amorphous InGaZnO4 of low density (4.75 g/cm³), Ga atom (bonded to 4 O; 3.56 Å from the defect) at interstitial H (charge -1; as a hydroxyl; nearest metals Zn at 2.5 Å, In at 2.7 Å, In at 2.7 Å, Ga at 2.9 Å and Ga at 3.6 Å) by r2SCAN meta-GGA (remark: such values missed their lab check; a learned potential made the glass; it may ionize in a larger cell; metals trap two of the electrons, and in HSE06 such forms are almost never as stable as charge +1) => quadrupole coupling C_Q of ⁷¹Ga 25.1 MHz, field-gradient asymmetry η 0.55